DFT results

compound & space group & case & functional & volume [Å³/atom] \\
\hline
TaMo8 & I4/mmm & at 3 GPa & r²SCAN & 16 \\
ordered Ti$_{0.5}$Zr$_{0.5}$N & C2/m, monoclinic & - & GGA-PBEsol & 11 \\
MnF$_6$ & R-3, rhombohedral & - & rVV10 & 12 \\
LaCuAuGe$_2$ & I-4m2, tetragonal & - & PBEsol+D3(BJ) & 18 \\